First-principles data

[HSE06] near-interface As dangling bond back-bonded to one Al, one Ga and one In in Al2O3/As-terminated In0.5Ga0.5As(001), 1.1 Å into the In0.5Ga0.5As from interface 1, the upper As-terminated (001) face of In0.5Ga0.5As against Al2O3, total charge 0, reaction: As• + H2 → As-H + H (remark: one path at one site in one model; not checked against measurements): ΔE_rxn (separated reactants → separated products) = 1.73 eV
[PBEsol on HSE06 geometries] monoclinic gallium oxide, Zn_Ga–Ca_Ga center, -1 charge state, spin-1/2, at Ga sites with 4 and 6 O neighbors at average distances of 1.84 and 2.00 Å respectively, near-C1 symmetry: combined contribution of all calcium atoms to the net spin magnetisation = 0.00 electrons, combined contribution of all gallium atoms to the net spin magnetisation = -0.01 electrons, combined contribution of all oxygen atoms to the net spin magnetisation = 0.99 electrons, combined contribution of all zinc atoms to the net spin magnetisation = 0.03 electrons
[HSE06-D3(BJ)//r2SCAN+rVV10] hydroxylated anatase TiO2(001), with 4.7 terminal OH per nm², reaction OH* + NH3 → NH2* + H2O (surface group's replacement), 1.28 nm² cell (remark: not checked against measurements): binding energy before reaction (negative if bound) = -0.83 eV, energy of the separated products relative to the separated reactants = 0.74 eV, E_rxn with the gaseous product still adsorbed, relative to the separated reactants = 0.32 eV, desorption energy of the volatile product = 0.41 eV
[ωB97M-V/C-PCM//B3LYP-D4] wet-chemical oxidation of the Ge-Ge bond in the germanium model cluster GeH(OH)2-GeH3 by aqueous H2O2 containing NH3, stepwise oxidation mechanism, with 3 additional explicit waters, etchant as a preformed complex at 1 M (remark: this method missed its lab check): G(reactant complex) − G(separated reactants) at 25 °C = 24.4 kJ mol⁻¹, Gibbs free energy change for forming the intermediate adduct from the separated reactants at 25 °C = 41.7 kJ mol⁻¹, ΔG(TS2) vs. separated reactants (Ge–O formation, Ge–Ge and O–O scission, H transfer, 25 °C) = 100.6 kJ mol⁻¹, Gibbs free energy of the product complex relative to the separated reactants at 25 °C = -348.6 kJ mol⁻¹
[ωB97M-V/SMD//B3LYP-D4] oxidative attack of H2O2 on the Si–Si bond of SiH(SiH3)2–SiH3 (a cluster representing silicon) in water, explicit solvation by 6 extra waters, 1 molar etchant, oxidation in more than one elementary step (remark: this method missed its lab check): maximum Gibbs energy rise from the reactants or any minimum to a later transition state at 25 °C = 122.7 kJ mol⁻¹, log10 k (Eyring, per bond, k in s⁻¹, 25 °C, 1 M etchant) = -8.7, log10 k_Eyring (second order, per bond, k in L mol⁻¹ s⁻¹, dilute limit, 25 °C) = -8.7
[r2SCAN+rVV10] bare Ir(100) following oxygen adsorption, 0.9 × 10¹⁴ cm⁻² O added, reaction O(g) → O(surface), A = 1.18 nm² per surface cell (remark: this method missed its lab check): avg. reaction energy, zero to current coverage = -4.96 eV
[r2SCAN] YAl3N4 in Cm, Bi on Y's site, an ordered alloy: Bader charge of the Bi atom in charge state +2 = 1.85 e, Bader charge of the Bi atom in charge state +1 = 1.56 e, Bader charge of the Bi atom in charge state 0 = 1.38 e, Bader charge of the Bi atom in charge state -1 = 0.91 e
[RPBE//rev-vdW-DF2] reaction Al(CH3CH(CH2)CH3)3* → Al(CH3CH(CH2)CH3)2* + CH3CH(CH2)CH3* on Al/Sc-terminated Al3Sc(111) precovered with 2.0 Me-amd per nm², 2.03 nm² cell, Me-amd: N,N'-dimethylacetamidinate (remark: the layer rearranges into a higher form than its reference, and a lower one may exist; the reactant is unbound in this method, so this means little): forward barrier E_a,fwd, referenced to the adsorbed reactant = 0.90 eV